Calculated properties

Compound  Space group  System  Theory  Remark  Result
monoclinic Ga$_8$Te$_3$Se$_3$S$_2$  No. 6  neutral Te monovacancy (site 2 of 3), pure-element reservoirs, 32-atom supercell  PET-OMat-S (machine-learned potential)  doubtful: it includes the strain energy of another functional's geometry  defect formation energy 1.8 eV
AuCrS2  R-3m  (11-20) surface, 5.3 Å film  DFT-PBE  -  net moment 0.8 μB per atom
Ti2NbAl9  P-1  neutral Al vacancy (site 4 of 4), 24-atom cell  vdW-DF2  -  density of states within about 0.4 eV of the Fermi level 0.536 states/eV per atom
tetragonal YSc$_2$InN$_4$  No. 119  neutral Y-on-In antisite defect, pure-element reservoirs, 32-atom supercell  DFT-PBEsol  -  defect formation energy -4.1 eV